First-principles data

free-standing (011) slab of polar orthorhombic (Pca21) Hf0.5Zr0.5O2 with 8 cation layers, polar axis c, Hf and Zr in alternate planes, with 3 × (O replaced by 2 F) on each face per 37 Å² cell
functional: r2SCAN+rVV10
remark: not checked against measurements; includes the effect of the field from its faces' net charge
excess stress per surface in the direction of the 5.25 Å cell edge (positive values tensile): -1.55 N/m
surface excess stress per side of the slab, at right angles to the 5.25 Å cell axis (negative if compressive): -1.57 N/m
absolute excess shear stress per surface along the 5.25 Å lattice vector: 0.02 N/m